Calculated properties

Q: What does r²SCAN+rVV10 give for the reaction RuCp2 → C10H9Ru* + H* (dissociative adsorption) on bare Ru(0001) surface (periodic surface cell, 1.01 nm²)?
A: The Bader charge of the reacting C atom at the transition state is -0.32 e and the Bader charge of the reacting H atom at the transition state is 0.01 e.